Computed values

SnGe3O8 (Immm), Cl on O's site, site 4j at 0.5 0 0.31, in the growth that favours it most by r2SCAN with HSE06 band edges (remark: further charges may be stable) => defect formation energy at the valence band maximum (q = +1) -0.21 eV
rhombohedral MoTeO6 (R-3, No. 148), Te-on-Mo antisite defect (Te_Mo), in equilibrium with the phases into which the crystal would decompose by r2SCAN with HSE06 band edges (remark: further charges may be stable; Its formation energy is below zero at every Fermi level, so either the crystal takes up this defect in bulk, or a competing phase that would limit it isn't listed) => defect formation energy at the valence band maximum (q = 0) -0.45 eV
bixbyite In2O3 (Ia-3, No. 206), Pm-on-In substitution (Pm_In), site 24d at 0.28 0 0.25, in the growth that favours it most by r2SCAN with HSE06 band edges (remark: further charges may be stable) => defect formation energy at the valence band maximum (q = 0) 0.72 eV
monoclinic VK3O3S (P21/m, No. 11), Mn-on-vanadium substitution (Mn_V), in the growth that favours it most by r2SCAN with HSE06 band edges (remark: further charges may be stable) => defect formation energy at the valence band maximum (q = +2) 0.87 eV, defect formation energy at the valence band maximum (q = +1) 0.44 eV, defect formation energy at the valence band maximum (q = 0) 1.14 eV, defect formation energy at the valence band maximum (q = -1) 4.37 eV
Sr2TeF2 (I4/mmm), interstitial Sr, in the growth that favours it most by r2SCAN with HSE06 band edges (remark: further charges may be stable) => defect formation energy at the valence band maximum (q = +2) 0.99 eV
monoclinic Bi10O24Se3 (C2, No. 5), Pb-on-Bi substitution (Pb_Bi), site 4c at 0.24 0.5 0.82, in equilibrium with the phases into which the crystal would decompose by r2SCAN with HSE06 band edges (remark: further charges may be stable) => defect formation energy at the valence band maximum (q = +1) 0.10 eV
cubic perovskite SnBaO3, F-on-O substitution (F_O), in the growth that favours it most by r2SCAN with HSE06 band edges (remark: further charges may be stable) => defect formation energy at the valence band maximum (q = 0) 0.35 eV
double perovskite NbInBa2O6, La-on-Ba substitution (La_Ba), in the growth that favours it most by r2SCAN with HSE06 band edges (remark: further charges may be stable) => defect formation energy at the valence band maximum (q = +1) -2.63 eV, defect formation energy at the valence band maximum (q = 0) 1.76 eV